{"formula": "Cr3Mn3In2", "sg": "P-4m2", "xc": "r²SCAN", "E_form [eV per atom]": 0.02}
{"formula": "defect chalcopyrite zinc indium telluride", "xc": "r2SCAN+rVV10", "E_form [eV per atom]": -0.47}
{"formula": "AsClHg3S4", "sg": "P6_3mc", "xc": "r2SCAN+rVV10", "E_form [eV per atom]": -0.34}
{"formula": "beryllium arsenide", "sg": "Ia-3", "xc": "r²SCAN", "E_form [eV per atom]": -0.14}